DFT results

Calculations on the 96 O atoms in amorphous InGaZnO4 (defect-free, quenched sample 6) with LAK on r²SCAN geometries (remark: such values missed their lab check; a learned potential made the glass) yield a mean absolute ¹⁷O quadrupolar coupling constant C_Q over all sites of 3.08 MHz, an average absolute nuclear quadrupole coupling constant (C_Q) of ¹⁷O for the 34 sites with 3-fold metal coordination of 4.32 MHz, an average absolute nuclear quadrupole coupling constant (C_Q) of ¹⁷O for the 59 sites with 4-fold metal coordination of 2.44 MHz and an average absolute nuclear quadrupole coupling constant (C_Q) of ¹⁷O for the 3 sites with 5-fold metal coordination of 1.68 MHz. With HSE06-D3(BJ)//r²SCAN+rVV10, we obtain for the reaction Mo(cht)(CO)3 → Mo(cht)(CO)2* + CO (Mo(cht)(CO)3 = tricarbonyl(cycloheptatriene)molybdenum) at a full inhibitor layer of acetic acid (bound by AcOH + OH* → C2H3O2* + H2O; 3.4 per nm²), less one molecule per cell, on amorphous SiO2 with 4.1 OH per nm² (1.45 nm² cell) (remark: not checked against measurements; from a constrained structure, not a true saddle; one patch of a glass that a learned potential made; the slab has a lower form) a transition-state energy referenced to the reactants at infinite separation of 1.49 eV, an activation barrier relative to the adsorbed state of 2.34 eV and a transition-state energy difference between the inhibited and uninhibited surfaces (inhibited − uninhibited, each at its best site) of 0.92 eV.